r2SCAN run on rock-salt YAs (Fm3̄m), silicon-on-arsenic substitution (Si_As), 1 in 16 finished: lattice parameter a = 5.826 Å, average bond length at the dopant site (6 nearest neighbors) = 2.903 Å, per-atom volume change ΔV/V0 = 0.042 %
PBE run on Na3OBr (Pm-3m), S substituting for Br, 14.3% S finished: lattice parameter a = 4.595 Å, average bond length at the dopant site (12 nearest neighbors) = 3.137 Å, per-atom volume change ΔV/V0 = -0.971 %
PBEsol run on SnGeSiN₄ (Pm), indium-on-tin substitution (In_Sn) (site 1 of 2), 1 in 4 finished: lattice parameter a = 8.002 Å, b lattice parameter = 3.113 Å, c-axis length = 8.056 Å, average bond length at the dopant site (4 nearest neighbors) = 2.063 Å, per-atom volume change ΔV/V0 = -0.208 %
PBEsol run on AlGaIn₂N₄ (I4̄), arsenic-on-indium substitution (As_In) (site 2 of 2), 1 in 8 finished: lattice parameter a = 4.736 Å, c-axis length = 9.268 Å, average bond length at the dopant site (4 nearest neighbors) = 2.143 Å, per-atom volume change ΔV/V0 = 0.057 %
PBEsol run on PbSi2Ge3 (Cm) finished: lattice parameter a = 21.32 Å, b lattice parameter = 4.076 Å, c-axis length = 7.140 Å, lattice parameter β (conventional cell) = 109.6 deg
PBEsol run on Ge₃Si₃N₈ (Cc) finished: lattice parameter a = 8.013 Å, b lattice parameter = 13.87 Å, c-axis length = 5.777 Å, lattice parameter β (conventional cell) = 90.62 deg
PBEsol run on In₃AsSb₂ (Cm), tellurium-on-antimony substitution (Te_Sb), under +2.25% of biaxial strain in the (001) plane, 1 in 10 finished: lattice parameter a = 7.755 Å, b lattice parameter = 13.84 Å, c-axis length = 4.615 Å, average bond length at the dopant site (4 nearest neighbors) = 2.941 Å, per-atom volume change ΔV/V0 = 0.740 %
PBEsol run on Al₂AsSb (R3m), tin-on-aluminum substitution (Sn_Al) (next to 3 As and 1 Sb), 1 in 16 finished: lattice parameter a = 4.221 Å, c-axis length = 41.02 Å, average bond length at the dopant site (4 nearest neighbors) = 2.737 Å, per-atom volume change ΔV/V0 = 1.739 %
r2SCAN run on NiCoB (Ima2), iron-on-nickel substitution (Fe_Ni), 1 in 8 finished: lattice parameter a = 4.178 Å, b lattice parameter = 4.979 Å, c-axis length = 4.987 Å, average bond length at the dopant site (15 nearest neighbors) = 2.464 Å, per-atom volume change ΔV/V0 = 0.651 %
PBE run on Ga4AlAs5 (Cm) finished: lattice parameter a = 13.51 Å, b lattice parameter = 4.079 Å, c-axis length = 9.975 Å
PBE run on CoPtAl2 (P4/mmm) finished: lattice parameter a = 2.993 Å, c-axis length = 5.906 Å, mass density = 9.667 g/cm3, mean nearest-neighbor separation = 2.546 Å, smallest interatomic separation = 2.509 Å
PBE+D3(BJ) run on WNbS₄ (P6̄m2), phosphorus-on-sulfur substitution (P_S) (next to 3 W), 1 in 16 finished: lattice parameter a = 3.234 Å, c-axis length = 11.87 Å, average bond length at the dopant site (3 nearest neighbors) = 2.429 Å, per-atom volume change ΔV/V0 = -0.391 %